Computed values

According to PBEsol0, a neutral O vacancy (site 1 of 4) in Mg4CdCuO6 (P2/m) (24-atom cell) (remark: doubtful: the moment doesn't fit the electron count, so bands are partly filled on this k-mesh) has a calculated widest gap near the Fermi level of 1.847 eV, a calculated gap between filled and empty levels of 0.000 eV, a net spin moment of the cell of 1.494 μB and a largest spin moment on one atom of 0.699 μB. At the DFT (PBE) level, BaSnTi$_{2}$O$_{6}$ (I4mm) shows a volume of 15 Å³/atom. At the HSE06@PBE level, a (11$\bar{2}$0)-oriented surface of InAl$_{2}$P$_{2}$As (P3m1) (film 6.0 angstroms in thickness) shows a calculated band gap of 1.1 eV. At the DFT (PBEsol) level, a (100)-oriented surface of HfCoNiSi$_{2}$ (P4/nmm) (film 5.5 angstroms in thickness) shows a work function of 4.7 eV.